Simulation summary

* LiCd2InS4 (Cm): r2SCAN+rVV10 average volume per atom 23.8 Å^3/atom